Simulation summary

HSE06 predicts that Lu2Zn2Al4SiGe (space group Amm2) has a mean density of states in a window of roughly ±0.2 eV centred on E$_F$ of 0.429 states/eV per atom.
PET-OMAD-S (machine-learned potential) gives AgLa2Y (space group P4/mmm) a V/N of 29.1 Å^3/atom.